gas-phase dissociation MoOCl(OEt) → MoOCl + OEt by PBE0-D3(BJ)//ωB97X-D3(BJ) (remark: not checked against measurements; a structure keeps a stray imaginary mode) => BDE at 0 K 3.97 eV
*CH2OH → *HCHO + *H on Al3Ta(110) (Al-terminated) by optB88-vdW//rev-vdW-DF2 (remark: the same calculation in rev-vdW-DF2 missed its lab check) => forward activation barrier from the adsorbed reactant 0.62 eV